Simulation summary

Compound	Space group	Case	Method	Remark	Result
clean (100) surface of germanium with p(2×2) ordering of buckled dimers	-	Ti atom (in Cl3Ti; bonded to 3 Cl, and to 2 Ge of the surface) of the adsorbed product of the step TiCl4 → TiCl3* + Cl*, surface coverage 0.78 nm⁻²	r2SCAN on r2SCAN+rVV10 geometries	the product may have lower forms	ground-state partial charge on Ti from Bader analysis 1.73 e
Mn-doped 4H-SiC (P6₃mc, 3.0×10²¹ cm⁻³, 6.25% of C sites substituted)	-	dopants neutral and periodically repeated, site with 4 Si nearest neighbours (hexagonal), cell held at the undoped r2SCAN lattice, Wyckoff site symmetry m, SOC off	LAK on r2SCAN geometries	not checked against measurements; another form is close in energy, and other methods may prefer it; the conduction band edge is ill-defined	shift on doping of the fourth-lowest level into which the conduction band edge splits (minority spin) 0.414 eV; spectral weight of the fourth-lowest level into which the conduction band edge splits (minority spin) 8 %
bixbyite Sc2O3	-	Zr on the Sc site complexed with F on the O site, ground-state structure at each charge state q	HSE06	not checked against measurements	ΔE_f (q = 0) at a hydrostatic volume change ΔV/V_0 = -1.5% 124 meV; ΔE_f (q = 0) at a hydrostatic volume change ΔV/V_0 = +1.5% -124 meV; formation energy relative to the unstrained crystal at -2% biaxial strain in the (001) plane, most stable orientation, defect charge 0 182 meV; formation energy relative to the unstrained crystal at +2% biaxial strain in the (001) plane, most stable orientation, defect charge 0 -202 meV; formation energy at -1% strain under [110] uniaxial stress relative to the unstrained crystal, charge state 0, energetically most favourable orientation 15 meV; formation energy at +1% strain under [110] uniaxial stress relative to the unstrained crystal, charge state 0, energetically most favourable orientation -52 meV
Mo interstitial in a-Na2Si2O5	-	ε_F = E_g/2, referenced to the VBM	PBEsol on r2SCAN geometries	not checked against measurements; a learned potential made the glass; a higher charge may be more stable	thermodynamically stable charge state 2 e
monoclinic Ga2O3	-	H in an interstitial position complexed with S on the O site, 3-fold Ga-coordinated O site, mean distance 1.91 Å, total magnetic moment 1 μB for q = +2 and 0 μB for q = +1	r2SCAN	one charge is never the lowest (negative U); the pair isn't bound at some charges; such barriers missed their lab check, and real ones can be far lower	electron capture barrier E_b (classical, CCD, initial charge state q = +2) 1.10 eV
the gas-phase protolysis Ru(acac)2(CO)2 + H2O2 → Ru(acac)(OOH)(CO)2 + Hacac	-	Hacac: acetylacetone (enol), acac: acetylacetonate	PW6B95-D3(BJ)//ωB97X-D3(BJ)	the same calculation in ωB97M-V missed its lab check on activation energies; the saddle lies below the separated products; part of the path wasn't followed, so the barrier may be higher	activation enthalpy at 298 K relative to the separated reactants on the singlet surface 28.6 kJ/mol
the reactant complex of the gas-phase oxidative addition NbCp(CO)3 + HI → NbHCpI(CO)3	-	singlet	ωB97X-D3(BJ)	-	length of the I–H bond that is cleaved in the reaction 1.62 Å; Mayer bond order of the I–H bond broken in the reaction 0.93; Nb-I internuclear distance for the bond formed in going from reactants to products 2.83 Å; Mayer bond order for the niobium–iodine bond established in the course of the reaction 0.57; Nb-H internuclear distance for the bond formed in going from reactants to products 3.64 Å; Mayer bond order for the niobium–hydrogen bond established in the course of the reaction 0.02
wurtzite GaN	P6_3mc	As in an interstitial position, direction-averaged, q = +3, n_def = 1e20 cm⁻³, carrier-phonon scattering not included	r2SCAN + T-matrix and Boltzmann transport	this method missed its lab check on dopants that give free carriers; the defect's scattering is probably a little low	lattice thermal conductivity at 300 K with defect scattering from force-constant changes only (defect mass neglected) 65.5 W/m-K
gaseous SnH(OH)3	-	name: hydridotrihydroxotin	G0W0@ωB97X-D3(BJ)//ωB97X-D3(BJ)	not checked against measurements	ionization energy of occupied level 2, counted from the highest, degenerate levels grouped 11.8 eV; ionization energy of occupied level 3, counted from the highest, degenerate levels grouped 12.7 eV; ionization energy of occupied level 4, counted from the highest, degenerate levels grouped 13.8 eV; ionization energy of occupied level 5, counted from the highest, degenerate levels grouped 14.4 eV; ionization energy of occupied level 6, counted from the highest, degenerate levels grouped 16.7 eV; ionization energy of occupied level 7, counted from the highest, degenerate levels grouped 18.5 eV
the reaction HCN* → CN* + H* on Al-terminated D023-ZrAl3(110)	-	-	harmonic transition-state theory on optB88-vdW//rev-vdW-DF2	the same calculation in rev-vdW-DF2 missed its lab check on barriers	log10 of the forward rate constant in s⁻¹ at 200 °C 3.4; log10 of the forward rate constant in s⁻¹ at 300 °C 5.1; log10 of the forward rate constant in s⁻¹ at 400 °C 6.4; common logarithm of the rate constant of the back reaction in s⁻¹ per site, at 300 °C and unit coverages 5.8; log10 of the fraction of gas-phase collisions with the surface that lead to reaction at 300 °C 0.0
a shorted capacitor of polar (Pca21) Hf0.5Zr0.5O2 (001) between W(110) electrodes	-	8 cation planes thick, ordered alloy, bcc W strained to fit the film, abrupt single-domain model, polarization counted from cubic fluorite, polarized from bottom to top, with one added O atom between cation planes 4 and 5 from the bottom, one per 79 Å², neutral cell	PBEsol with a finer k-mesh on r2SCAN+rVV10 geometries	not checked against measurements	defect formation energy of the additional O, from O2 at 0 K, without corrections 1.29 eV
4H-SiC	P63mc	interstitial Ni, 4H polytype, neutral	HSE06 (partly with r2SCAN force constants) + T-matrix	not checked against measurements; from a small supercell, whose images affect the defect strongly	lowest resonant phonon-scattering frequency, sharp or broad, from the scattering phase shifts 4.9 THz
zircon-type ZrSiO4	-	H in an interstitial position complexed with H in an interstitial position, charge +1, spin 1/2, about C1 symmetry, nucleus: O with 1 H at 0.99 Å, 1 Si at 1.69 Å and 2 Zr at 2.30 to 2.59 Å, 2.3 Å from the atom with the most spin	r2SCAN on HSE06 geometries	this charge is never the stable one	¹⁷O quadrupole coupling constant -5.77 MHz; Voronoi spin population of the atom 0.031 electrons
HfO2	Pca2_1	C on the O site complexed with C on the O site, charge 0, at a 4-fold site of O, C1 symmetry, local vibrational mode: the 2nd highest of 2, mainly a stretch of Hf-C	HSE06 at r2SCAN's lattice	its lab check passed, but had no case like this; may lie within the host's longitudinal optical band	harmonic frequency 799 cm^-1
fluorinated wurtzite ZnO(10-10), with 11.9 F per nm²	-	surface F atom (bonded to 3 Zn; 3.0 Å below the adsorbate-free surface's top heavy atom; one of 2 alike) beside reacted BCl3 (split into BCl2 (on O) and Cl (on Zn)), coverage 0.75 per nm²	PBEsol ΔSCF on r2SCAN+rVV10 geometries	its lab check passed, but had no case like this; the surface is metastable, as it has a lower form; other products may be lower	F 1s binding energy (referenced to the vacuum level of the adsorbate-free surface, calibrated to one measured line) 690.93 eV
the aqueous cleavage of the Si-O bond of Si(OSiH3)2(O⁻)-OSiH3 (a cluster model of SiO2 in an alkali) by F⁻	-	3 further explicit waters, etchant at 1 mol/L, associative path	LC-ωPBE-D3(BJ)/SMD//B3LYP-D4	this method missed its lab check; a structure keeps a stray imaginary mode; continuum solvation is poor at so high a charge	Gibbs energy of the second transition state relative to the separated reactants, Si–O forms and Si–O breaks, 25 °C 84.8 kJ/mol